Simulation summary

formula	symmetry	system	functional	work function [eV]	experimental value
tetragonal TiTe4(111) surface	#124	-	r²SCAN+rVV10	4.77	-
tetragonal NiFe2B(310) surface	#82	-	r2SCAN meta-GGA	4.38	-
HfMn6Sn6	P6/mmm	(0001) surface	r2SCAN meta-GGA	4.60	-
orthorhombic IrTiSi(101) surface	#62	-	r2SCAN meta-GGA	4.18	-
omega-Al7Cu2Rh(116) surface	-	-	r2SCAN meta-GGA	4.34	-
tetragonal PbCd3Ca4(103) surface	#139	-	r2SCAN meta-GGA	2.96	-
orthorhombic Sn2CuBa(100) surface	#63	-	r²SCAN+rVV10	3.33	-
Sc2Ir6B	Fm-3m	(111) surface	r2SCAN meta-GGA	5.15	-
orthorhombic RhTiSi(110) surface	#62	-	r2SCAN meta-GGA	4.15	-
monoclinic TiHf5C5(101) surface	#12	-	r2SCAN meta-GGA	3.65	-
rhombohedral Co4Ti3Mg(01-15) surface	#166	-	r2SCAN meta-GGA	3.79	-
rhombohedral Mn3V3Si2(10-11) surface	#155	-	r2SCAN meta-GGA	3.95	-
hexagonal Sn3Ti10Sb3(10-10) surface	#189	-	r²SCAN+rVV10	4.49	-
α-Mg(20-21) surface	-	-	r2SCAN meta-GGA	3.74	Mg (P63/mmc): work function = 3.68 eV (polycrystal, photoelectric)
CrB-type AlHf(041) surface	-	-	r2SCAN meta-GGA	4.42	-
MgFeCo	Imma	(103) surface	r2SCAN meta-GGA	3.95	-
tetragonal Co4Nb4Si7(100) surface	#139	spin polarization neglected	r2SCAN meta-GGA	4.82	-
Cu5Au4Al	P-1	(122) surface	r2SCAN meta-GGA	4.94	-
L12 InMg3(110) surface	#221	-	r2SCAN meta-GGA	3.76	-
rhombohedral MoW6(21-30) surface	#148	-	r2SCAN meta-GGA	4.26	-
Cu2BeSnTe4	I-42m	(102) surface	r²SCAN+rVV10	5.24	-
tetragonal Mo5W4(110) surface	#139	-	r2SCAN meta-GGA	4.66	-
tetragonal PaAs2(001) surface	#129	-	r²SCAN+rVV10	4.65	-
Ba4ZnO	Immm	(130) surface	r2SCAN meta-GGA	2.42	-
tetragonal AgYSb2(112) surface	#129	-	r2SCAN meta-GGA	4.51	-
NbRhSi	Pnma	(013) surface	r2SCAN meta-GGA	4.34	-
tetragonal Co2B(332) surface	#140	-	r2SCAN meta-GGA	4.90	-
rhombohedral Pd2Rh7La3(0001) surface	#166	-	r2SCAN meta-GGA	2.50	-
HfTa5Nb6	Immm	(100) surface	r2SCAN meta-GGA	4.64	-
hexagonal Zn3Pd5Sr4(11-28) surface	#187	-	r2SCAN meta-GGA	3.15	-
rhombohedral Al3RhTb2(20-25) surface	#166	-	r2SCAN meta-GGA	3.43	-
tetragonal Ga2FeMn(110) surface	#123	-	r2SCAN meta-GGA	4.07	-